Simulation summary

## SiH3CH3 on Co/Si-terminated CoSi(100) with 1.3 iPr-amd nm⁻² preadsorbed, 1.56 nm² cell, iPr-amd: N,N'-diisopropylacetamidinate
rev-vdW-DF2 results
remark: it may split as it lands
nearest surface Co distance from adsorbate Si: 2.21 Å
shortest bond from adsorbate Si to surface Si: 2.54 Å
nearest surface Co distance from adsorbate H: 1.53 Å
nearest surface Si distance from adsorbate H: 1.75 Å
internal C-H bond length of the adsorbate: 1.10 Å
internal C-Si bond length of the adsorbate: 1.89 Å

## SiCl2F on the mixed cobalt/silicon-terminated CoSi2 (110) surface
rev-vdW-DF2 results
nearest surface Co distance from adsorbate Si: 2.22 Å
internal F-Si bond length of the adsorbate: 1.61 Å
internal Si-Cl bond length of the adsorbate: 2.14 Å